Computed values

amorphous InGaZnO4, O atom (bonded to 1 In, 1 Ga and 1 Zn; 2.74 Å from the defect) at an O vacancy (charge +2; the missing O was bonded to 1 In and 2 Ga; nearest metals In at 2.1 Å, Ga at 2.6 Å, Ga at 2.7 Å, Ga at 2.8 Å and Zn at 3.0 Å) / HSE06 on r²SCAN geometries (remark: such values missed their lab check; a learned potential made the glass; includes a lasting rearrangement of the glass) / C_Q(¹⁷O): 6.16 MHz
a-Ga-Zn-O (cation ratio Ga:Zn = 1:2), O atom (bonded to 1 Ga and 3 Zn; 3.01 Å from the defect) at interstitial H (charge -1; as a hydroxyl; nearest metals Zn at 2.5 Å, Zn at 2.7 Å, Zn at 2.8 Å, Ga at 2.9 Å and Ga at 3.0 Å) / r2SCAN meta-GGA (remark: such values missed their lab check; a learned potential made the glass; it may ionize in a larger cell; metals trap two of the electrons, and in HSE06 such forms are almost never as stable as charge +1) / C_Q(¹⁷O): -1.74 MHz / asymmetry parameter of the nuclear quadrupole interaction: 0.86